Simulation summary

* 2×1-reconstructed clean Ge(001), reaction GeH4(g) → GeH3* + H* (dissociative adsorption; GeH3 goes to the B atom and H to the Ge atom) at the two atoms of one dimer (bare Ge and bare B), lateral cell area of 2.56 nm²: RPBE//r²SCAN+rVV10 (remark: r2SCAN+rVV10 missed its lab check on barriers; a barrierless path may exist; one fragment hasn't reached its own site; the saddle may be that of another motion) surface reaction barrier from the adsorbed reactant, E_act 0.15 eV, apparent activation energy (TS relative to the separated reactants) 0.28 eV, overall activation energy, largest rise from any state to a later one 0.28 eV
* HfO2 (Pca21), F on O's site next to Y on Hf's site, charge +1, spin 1/2, on the O site with 3 Hf at a mean 2.10 Å, about C1 symmetry, nucleus: Hf with 7 O at 2.03 to 2.28 Å, 4.54 Å from the atom with the most spin: HSE06 (remark: the electron may be partly the host's own) atomic spin population (Voronoi partitioning) 0.001 electrons, net p-electron spin within the atom's projector augmented-wave sphere 0.001 electrons, d-projected spin magnetization within the atom's PAW sphere -0.001 electrons